{"compound": "amorphous InGaZnO4 with a low mass density of 5.53 g cm⁻³", "system": "O atom (bonded to 1 Ga and 2 Zn; 3.68 Å from the defect) at interstitial H (charge -1; as a hydroxyl; nearest metals Ga at 2.3 Å, Zn at 2.4 Å, Zn at 2.7 Å, Ga at 2.8 Å and In at 2.9 Å)", "method": "r²SCAN", "remark": "such values missed their lab check; a learned potential made the glass; metals trap two of the electrons, and in HSE06 such forms are almost never as stable as charge +1", "C_Q (e²qQ/h) of ¹⁷O [MHz]": 5.59, "asymmetry parameter η of the electric field gradient tensor": 0.54}